First-principles data

According to RPBE on rescaled r2SCAN geometries, cleavage on the (101) plane of ZrAl3 (space group I4/mmm) (D023 structure, cut between atomic planes 0.49 Å apart, with Al outermost on both sides) (remark: not checked against measurements) has a relaxed work of separation W_sep in the 1×1 surface cell (both surfaces combined) of 3.18 J/m2, a rigid decohesion energy (sum over both surfaces, no relaxation) of 3.38 J/m2 and a rigid-block cohesive strength estimated at the separation of maximum traction in r2SCAN of 21.7 GPa.
According to PBEsol on rescaled r2SCAN geometries, (100) cleavage through a layer of substitutional Zn on Cu sites in copper (Cu) (space group Fm-3m) (3.92 Zn atoms/nm² (1 per 4 primitive surface cells), charge-neutral supercell, cleaved between atomic layers 1.79 Å apart) (remark: not checked against measurements) has an ideal work of separation to form two relaxed surfaces of 3.46 J/m2.
At the r2SCAN+rVV10 on r2SCAN geometries level, brittle cleavage parallel to the (0001) crystallographic plane of osmium (Os) (space group P63/mmc) (split where the atomic layer spacing is 2.16 Å) (remark: not checked against measurements) shows a relaxed work of separation W_sep in the 1×1 surface cell (both surfaces combined) of 7.31 J/m2, a rigid decohesion energy (sum over both surfaces, no relaxation) of 7.55 J/m2 and a rigid-block cohesive strength estimated at the separation of maximum traction in r2SCAN of 51.5 GPa.
At the RPBE on rescaled r2SCAN geometries level, brittle cleavage parallel to the (0001) crystallographic plane of molybdenum monocarbide (MoC) (space group P-6m2) (WC-type, cut containing steps, periodic in a 5.82 × 5.82 Å cell (angle 60°)) (remark: not checked against measurements) shows an ideal work of separation to form two relaxed surfaces in the most favorable configuration found with r2SCAN of 5.71 J/m2.
According to PBEsol on rescaled r2SCAN geometries, brittle cleavage parallel to the (100) crystallographic plane of platinum silicide (PtSi) (space group Pnma) (MnP-type, b < a < c, cleaved between atomic layers 0.81 Å apart, both faces Si-terminated) (remark: not checked against measurements; in r2SCAN the structure is unstable, or nearly so, even before it's strained) has a relaxed work of separation W_sep in the 1×1 surface cell (both surfaces combined) of 3.48 J/m2 and a rigid decohesion energy (sum over both surfaces, no relaxation) of 3.82 J/m2.
At the r²SCAN level, brittle cleavage parallel to the (11-20) crystallographic plane of zinc (Zn) (space group P63/mmc) (split where the atomic layer spacing is 1.30 Å) (remark: not checked against measurements; may depend on the slab's thickness) shows a relaxed work of separation W_sep in the 1×1 surface cell (both surfaces combined) of 2.04 J/m2.
According to PBEsol on rescaled r2SCAN geometries, cleavage on the (10-10) plane of Ni2Al3 (space group P-3m1) (D513 structure, cut between atomic planes 1.16 Å apart, with Al outermost on one side and Ni and Al on the other, reconstructed in a cell of 6.30 × 6.30 Å at 101°) (remark: not checked against measurements) has an ideal work of separation to form two relaxed surfaces in the most favorable configuration found with r2SCAN of 3.85 J/m2.
At the r²SCAN level, brittle cleavage parallel to the (01-12) crystallographic plane of magnesium (Mg) (space group P63/mmc) (cleaved with a step, in-plane cell dimensions 3.17 × 15.06 Å) (remark: not checked against measurements) shows an ideal work of separation to form two relaxed surfaces in the most favorable configuration found with r2SCAN of 1.57 J/m2.